DFT results

## Hf3V2Se10 in P-3m1, trigonal
PBE+D3(BJ) results
volume: 22 Å³/atom

## ordered Sc0.5Al0.5N in Pm, monoclinic
DFT (PBEsol) results
volume: 10 Å³/atom

## CaBe2As2 in P-3m1, -2% uniaxial strain along [0001]
DFT (PBEsol) results
volume: 17 Å³/atom

## MnInF5 in Cmcm, orthorhombic
PBE+U results
volume: 16 Å³/atom